Calculated properties

MnW7(P2O7)8 (P-1) by HSE06 => calculated minimum direct band gap 0.99 eV, crystal density 4.24 g/cm^3, E_compound − E_competing phases 9 meV/atom
half-Heusler ScPtSb (F-43m) by a search for surface states (r2SCAN) (remark: may differ on a face or cut of like energy) => calculated energy depth to which empty surface states extend into the bandgap 0.48 eV, calculated intrusion of filled surface bands into the bulk gap 0.11 eV, calculated part of the energy gap E_g taken up by surface states 0.58 eV
hausmannite (Mn3O4) by HSE06 => calculated minimum direct band gap 2.95 eV, crystal density 4.83 g/cm^3, E_compound − E_competing phases -70 meV/atom [experimental value: density 4.7 g/cm³ (hausmannite, printed as specific gravity)]
Ba2SrUO6 (P21/c) by HSE06 => calculated minimum direct band gap 4.21 eV